Simulation summary

DFT (PBEsol) gives a BiSbSeTe2(010) slab (Cm) (8.5 Å thick) an ionization energy of 4.72 eV.